First-principles data

Formula & Symmetry & Case & Method & Remark & Result \\
\hline
hydroxylated wurtzite ZnO(0001), with 5.6 bridging OH per nm² & - & Zn atom (in HOZn; bonded to O, and to 2 O of the surface) of the adsorbed product of the step O-ZnEt* + OH → O-Zn(OH)* + Et (earlier: ZnEt2 binds at O-H and loses Et as C2H6), coverage 0.92 per nm² & PBEsol ΔSCF on r2SCAN+rVV10 geometries & not checked against measurements; the slab has an unscreened polarization field; the product may have lower forms & Zn 2p3/2 binding-energy shift from the gas-phase ZnEt2 reference (Zn bonded to 2 C) -3.43 eV \\
OH/H-terminated Si(100)-(2×1) (one of each per dimer, all OH on the same side of the dimer row) & - & C atom (in C16H41HfN4; bonded to 2 H, N and C; one of 8 alike) of reacted Hf(NEt2)4 (turned into C16H41HfN4 (with H from the slab, on O)), surface coverage 0.42 nm⁻² & r2SCAN ΔSCF on r2SCAN+rVV10 geometries & not checked against measurements; the surface is metastable, as it has a lower form; other products may be lower & core-level C 1s binding-energy shift (relative to C bonded to 2 H, N and C in gaseous Hf(NEt2)4, a mean over 8 such atoms) -0.69 eV; initial-state part of the C 1s shift (relative to C bonded to 2 H, N and C in gaseous Hf(NEt2)4, a mean over 8 such atoms) 0.29 eV; final-state (screening) part of the C 1s shift (relative to C bonded to 2 H, N and C in gaseous Hf(NEt2)4, a mean over 8 such atoms) -0.98 eV \\
CoCp(CO)2 adsorbed on a free monolayer of WS2 & - & undissociated, 0.72 molecules/nm² & RPBE-D3//r2SCAN+rVV10 & not checked against measurements & adsorbate binding energy E$_b$ (more negative = stronger binding) -0.58 eV \\
perovskite BaTiO$_3$ with 4 K at Ba sites and 4 Nb at Ti sites among 8 formula units & - & one quasirandom cell, stress-free, Cc space group, pseudocubic axes ordered a ≤ b ≤ c, monodomain, 0 K, strain fixed & DFT-PBEsol & the same calculation in r2SCAN+rVV10 missed its lab check; the cell is polar, so this may be a frozen ferroelectric's response & mean zero-frequency dielectric permittivity ε(0) 152; total (electronic + ionic) dielectric constant along a 138; static permittivity ε$_b$ 159; zero-frequency relative permittivity for E ∥ c 159 \\
A-lanthanum sesquioxide & - & Sc-for-La substitution, N↑ − N↓ equivalent to 1 μB at q = +1 and 0 μB at q = 0 & DFT-r2SCAN & one charge would lose its carrier to a band; the host itself traps this carrier about as well; this method missed its lab check & transition level ε(+/0) measured from the VBM -0.04 eV; transition level ε(+/0) measured down from the CBM 4.26 eV \\
near-interfacial V_O defect with one S atom added, a-SiO$_2$ on a-InGaZnO$_4$ & - & z = 1.6 Å into amorphous SiO$_2$, with z = 0 at interface 1 & HISS & one site in one model; a metastable level in HSE06; the same calculation in HSE06 missed its lab check & E$_t$ − E$_v$ (+2/+1), a-InGaZnO$_4$ 1.80 eV; E$_t$ − E$_v$ (+1/0), a-InGaZnO$_4$ 1.16 eV \\
hydroxylated monoclinic HfO$_2$($\bar{1}$11) surface (2.3 terminal OH/nm², 2.3 bridging OH/nm²) & - & Cl atom (bonded to Si; accepting an H bond from O) of intact adsorbed SiMe2Cl2, surface coverage 0.76 nm⁻² & r2SCAN ΔSCF on r2SCAN+rVV10 geometries & its lab check passed, but had no case like this; partly dissociated, with a bond stretched by over 18%; at best metastable, as a reacted form is lower & Cl 2p3/2 BE (vs. E$_{vac}$ of the adsorbate-free surface, one-point calibration to experiment) 204.12 eV \\
β-Si3N4(0001) with 6.0 NH2 and 6.0 NH per nm² & - & reaction N-H* + GeF4 → N-GeF3* + HF (first ligand exchange), 1.50 nm² cell & HSE06-D3(BJ)//r2SCAN+rVV10 with a ωB97M-V cluster correction & not checked against measurements & E$_{ads}$ before reaction (negative = bound) -1.43 eV; energy of reaction ΔE$_r$ (reactants and products both separated) -0.46 eV; reaction energy from isolated reactants to adsorbed products (before desorption) -0.62 eV; energy required to desorb the gaseous product 0.17 eV \\
the reactant complex of the gas-phase oxidative addition Ir(acac)(CO) + GeH4 → IrH(GeH3)(acac)(CO) & - & singlet; acac: acetylacetonate & PW6B95-D3(BJ)//ωB97X-D3(BJ) & not checked against measurements & ΔH(298 K) relative to separated reactants -10.9 kJ/mol \\
MeOH adsorbed on Ge(110), with one H on each top Ge atom & - & undissociated, 0.74 molecules/nm² & HSE06-D3//r2SCAN+rVV10 & not checked against measurements & adsorbate binding energy E$_b$ (more negative = stronger binding) -0.22 eV \\
α-cristobalite SiO2(101) with 4.9 single silanols per nm² & - & band of the Si-O stretch of OH bonded to Si (mixed with the motion of the slab's own bonds; bend of OH bonded to Si; 5 modes per cell) at the reacting site before the step Ta-O-H* + HfCl4 → Ta-O-HfCl3* + HCl (earlier: TaCl5 binds at O-H and loses Cl as HCl, then H2O replaces the grafted group's Cl with OH, releasing HCl (four times)), 1.6 nm² cell & DFT-PBEsol & - & mean bond distance of the stretching bonds 1.635 Å \\
hafnium metal & P6$_3$/mmc, #194 & fully relaxed (10$\bar{1}$0)[$\bar{1}$2$\bar{1}$0] shear deformation & DFT-PBEsol & - & shear force per unit deformed area at 1.4% shear strain 0.83 GPa; shear force per unit deformed area at 3.5% shear strain 2.00 GPa; shear force per unit deformed area at 7% shear strain 3.56 GPa; shear force per unit deformed area at 8.8% shear strain 4.00 GPa; shear force per unit deformed area at 9.4% shear strain 4.03 GPa; shear force per unit deformed area at 10.5% shear strain 3.92 GPa \\